SiMe3(NMe2) adsorbed on bare bixbyite Y2O3(111), coverage 0.52 per nm², intact; HSE06-D3//r2SCAN+rVV10 (remark: not checked against measurements); ΔE_ads (negative means binding): -1.56 eV